When the short-circuited CoAl(001)/wz-Al0.67Sc0.33N(0001)/CoAl(001) heterostructure with each electrode terminated by its Co plane (8 cation planes thick, ordered alloy with zigzag chains of the rarer cation, CsCl-type CoAl strained to fit the film, abrupt single-domain model, at the interface that the polarization points toward) is calculated with r2SCAN+rVV10 (remark: not checked against measurements), the density of atomic contacts across the interface between film-side Sc and electrode-side Co is 14.5 per nm², the smallest interatomic separation between film-side Sc and electrode-side Co is 2.31 Å, the mean separation of film Sc and electrode Co atoms in contact across the interface is 2.83 Å, the density of atomic contacts across the interface between film-side Sc and electrode-side Al is 4.8 per nm², the smallest interatomic separation between film-side Sc and electrode-side Al is 3.13 Å and the mean separation of film Sc and electrode Al atoms in contact across the interface is 3.30 Å.